Computed values

Within rev-vdW-DF2, the reaction Al(CH3CH(CH2)CH3)2(Me-amd)* → Al(CH3CH(CH2)CH3)(Me-amd)* + CH3CH(CH2)CH3* on Al/Cu-terminated η2-CuAl(001) (axes b < c < a) (Me-amd: N,N'-dimethylacetamidinate) (remark: this method missed its lab check) is found to have a forward activation barrier from the adsorbed reactant of 0.42 eV and an apparent activation barrier, referenced to the gas-phase reactant of -1.60 eV.